Calculated properties

HSE06 run on ordered CsLiSe0.5S0.5 (Pmma, #51) finished: net spin moment = 0.00 Bohr magnetons per atom
r²SCAN run on Ti6Sn3N4 (P-6m2) finished: E_f = -1.25 eV per atom